DFT results

Formula	Space group	System	Method	Remark	Result
SbNbC2	-	sheet, -1.2% uniaxial strain in its plane, at right angles to a shortest lattice vector	LDA	-	direction-averaged hole mass mh (harmonic mean) 0.620 m_0
K5NaSe3	P-62m, hexagonal	-	r2SCAN	-	direction-averaged hole mass mh (harmonic mean) 1.533 m_0
ZrTi2O6	C2, monoclinic	-0.75% biaxial strain in the (100) plane	LDA	doubtful	direction-averaged hole mass mh (harmonic mean) 2.037 m_0
ScAlO3	R32	-	mBJ	doubtful	direction-averaged hole mass mh (harmonic mean) 1.931 m_0
MgZn3Cd2O6	Cm	+2% biaxial strain in the (100) plane	PW91	-	direction-averaged hole mass mh (harmonic mean) 0.417 m_0; E(ε) − E(0) 4.211 meV per atom; ⟨σ∥⟩ (tension positive) 2.606 GPa
Mg3ZnS2Se2	I4/mmm	+0.75% uniaxial strain along [100]	r2SCAN	-	direction-averaged hole mass mh (harmonic mean) 0.434 m_0
ScTaCl8	P2, monoclinic	+2.25% shear strain between [010] and [100]	PBE	doubtful	direction-averaged hole mass mh (harmonic mean) 2.170 m_0
Cs2AgInCl6 double perovskite	-	-	PBE	doubtful	direction-averaged hole mass mh (harmonic mean) 0.715 m_0